r²SCAN+rVV10 gives a neutral O atom on As's site in clean GaAs(111)A-2×2 (1.66 nm² cell) (remark: includes a rearrangement of the surface) a mean length of the O atom's bonds to the host (in the second atomic layer (a fourfold site)) of 1.97 Å, a mean length of the O atom's bonds to the host (in the second atomic layer (a threefold site)) of 1.94 Å and a mean length of the O atom's bonds to the host (in the fourth atomic layer) of 1.99 Å.